Within PBEsol ΔSCF on r2SCAN+rVV10 geometries, a C atom (bonded to H and 2 C; one of 4 alike) of intact adsorbed ScCp3 on α-cristobalite SiO₂(101) surface with 4.9 single silanol groups per nm² (adsorbed at an areal density of 0.61/nm²) (remark: not checked against measurements; partly dissociated, with a bond stretched by over 18%) is found to have a core-level C 1s binding-energy shift (relative to C bonded to H, 2 C and Sc in gaseous ScCp3) of -1.19 eV.